Simulation summary

According to hybrid DFT (HSE06), La2TeSeH2 (P-6m2) (on the lattice of Lu2TeSeH2) has a computed energy band gap of 2.29 eV.

At the LDA (VWN) level, tetragonal MnAlSi (manganese aluminum silicide) (I4mm, tetragonal) (remark: doubtful) shows a m_e* of 0.97 m₀.

At the DFT (r2SCAN) level, tetragonal Ti₃MoC₂N₂ (P4mm, tetragonal) shows a mean density of states in a window of roughly ±0.2 eV centred on E_F of 0.420 states/eV per atom.

At the hybrid DFT (HSE06) level, trigonal InGaNBi (P3m1, trigonal) shows an elastic constant C33 of 52.11 GPa, an elastic constant C44 of 3.01 GPa and a Poisson's ratio (Hill) of 0.323.